First-principles data

Task: estimate the r²SCAN result for O2Se (space group Ama2).
Answer: calculated band gap 3.97 eV

Q: What does r²SCAN give for MoO6Sr3 (space group R-3)?
A: The calculated band gap is 2.91 eV.

Q: What does r2SCAN+rVV10 give for Cs3O4Ta (space group Pmmn)?
A: The enthalpy of formation is -2.47 eV per atom.

Task: estimate the r²SCAN result for Ir2Mg2Ta (space group I4/mmm).
Answer: volume 16.8 Å^3/atom